Simulation summary

| compound | theory | interatomic distance from vanadium to the nitrogen atom of the leaving ligand in the reactant [Å] | total Wiberg-Mayer bond order to the leaving ligand | relaxed force constant of the breaking bond [N/m] | q_Bader(LG), reactant (LG = leaving group) [e] | electronic dissociation energy to unrelaxed fragments [kJ/mol] |
|---|---|---|---|---|---|---|
| gas-phase reaction V(NtBu)(NH2)3 → V(NtBu)(NH2)2 + NH2 | PBE0-D3(BJ) | 1.852 | 0.99 | 321 | -0.49 | 358 |